DFT results

crystal; space group; case; theory; remark; result; lab value
monoclinic Ba2Ag2S2Se; C2/m, monoclinic; -1.5% biaxial strain in the (001) plane; optB88-vdW; -; V/N 28.7 Å³ per atom; -
LiFeZr2O6; R3; -; GGA-PBEsol; doubtful; harmonic mean of the directional hole effective masses 3.333 m_0; -
monoclinic TiTa2NbC2; Pm, monoclinic; -; MACE-MPA-0 (machine-learned potential); -; ΔE_f -0.63 eV per atom; -
tetragonal AgCuCdSiTe4; I-4, tetragonal; +1% biaxial strain in the (110) plane; r²SCAN; -; V/N 30.0 Å³ per atom; -
Mn3N; P-6m2; -; HSE06; -; V/N 8.8 Å³ per atom; -
orthorhombic scandium oxide; Pbcn, orthorhombic; -; DD-r2SCANH; -; theoretical lowest direct band-gap energy E_dir 6.292 eV; Sc2O3 (cubic, Ia-3): band gap 6.0 eV
rhombohedral Cd4ZnSTe4; R3m, rhombohedral; -; PET-MAD-S 1.6 (machine-learned potential); -; ΔE_f -0.60 eV per atom; -
cubic RuNi3Si8; Pm-3m, cubic; +0.8% biaxial strain in the (001) plane; GGA-PBEsol; -; V/N 13.5 Å³ per atom; -